Simulation summary

DFT-r2SCAN run on LaBaO6I in P312 finished: CBM effective mass = 0.61 m0
TPSS run on CaSr2BaS4 in Cmmm, -1% biaxial strain in the (001) plane (remark: doubtful) finished: CBM effective mass = 0.42 m0
WC run on O3-sodium cobalt oxide, +0.5% uniaxial strain along [1-100] (remark: doubtful) finished: CBM effective mass = 1.10 m0
DFT-PBEsol run on Sc3AlO6 in R3, at 9 GPa (remark: doubtful) finished: CBM effective mass = 2.31 m0
vdW-DF-C09 run on SnCsSb in P63mc finished: CBM effective mass = 0.39 m0
r2SCAN+D3(BJ) run on C6H4BrNO in P21/c, at 4 GPa finished: CBM effective mass = 2.78 m0
DFT-r2SCAN run on BaPb2Te3 in P-3m1, +1% biaxial strain in the (0001) plane finished: CBM effective mass = 0.21 m0
r2SCAN+D3(BJ) run on CH4N2Se in P21212, at 1 GPa finished: CBM effective mass = 1.17 m0
DFT-PBEsol run on AlRbS2 in P42/m finished: CBM effective mass = 0.42 m0
DFT-r2SCAN run on AlGa4B3As8 in Pmm2 finished: CBM effective mass = 0.24 m0
DFT-PBEsol run on ordered Al0.5Ga0.5N in P3m1, +1.2% uniaxial strain along [11-20] finished: CBM effective mass = 0.23 m0
DFT-r2SCAN run on PbSnCaSrTe4 in P2/m finished: CBM effective mass = 0.22 m0
rev-vdW-DF2 run on 2H-tungsten(IV) telluride, at 4 GPa finished: CBM effective mass = 0.36 m0
DFT-HSE06 run on MgHg2ZnTe4 in P-4m2, +1% uniaxial strain along [001] finished: CBM effective mass = 0.08 m0
DFT-r2SCAN run on strontium zirconium selenide in Pnma, +1% uniaxial strain along [001], other dimensions held finished: CBM effective mass = 0.57 m0
DFT-r2SCAN run on krypton in P63/mmc, +1% uniaxial strain along [1-100] finished: CBM effective mass = 0.53 m0; vs experiment: unstrained Kr (solid, Fm-3m): electron mass 0.5 m_e (from Wannier series of methyl iodide impurity, impurity absorption spectra)